Computed values

Ru(Me-amd) adsorbed on Ru/Si-terminated CsCl-type RuSi(110), Me-amd: N,N'-dimethylacetamidinate / rev-vdW-DF2 / d_min(Ru–Si), adsorbate Ru to surface Si 2.35 Å / minimum Ru-Ru bond length between adsorbate and surface 2.45 Å / intra-adsorbate Ru–N bond length 2.09 Å / maximum C-N bond length within the adsorbate 1.44 Å / intra-adsorbate Ru–C bond length 2.48 Å / C-C bond length of the adsorbed species 1.50 Å